## GaAl3N2As2 in P3m1, on the lattice of GaAl3N2P2
DFT-HSE06 results
average DOS within approximately ±0.2 eV of the Fermi level: 0.058 states/eV per atom

## AgLaO3 in Ama2, No. 40, constrained to the LaCuO3 lattice
SevenNet-l3i5 (machine-learned potential) results
remark: without LO-TO splitting
highest phonon wavenumber at q = 0 (without LO–TO splitting): 619 1/cm

## Al4PtRu3 in Pmmm, No. 47
DFT-HSE06 results
V/N: 13.3 Å³/atom

## VCa2AsO7 in Cm, No. 8
DFT-HSE06 results
computed energy gap: 5.28 eV